Compound, System, Theory, Remark, "Work function shift ΔΦ on coating (vacuum-level step, excluding band bending) [eV]"
unpassivated (110) face of rutile-structured TiO2, "ordered monolayer of the thiol C11H24OS (R-SH → RS* + H*, R = 11-hydroxyundecyl, H* on a surface anion), coverage 2.61 molecules nm⁻², 1 per surface cell", optB88-vdW on rev-vdW-DF2 geometries, this kind of calculation missed its lab check; sensitive to the slab's thickness; such changes were mostly too negative, -1.36